SrBiBS4 [C2/m], (110) surface, 11.2 Å film; DFT-r2SCAN; electron affinity χ 3.34 eV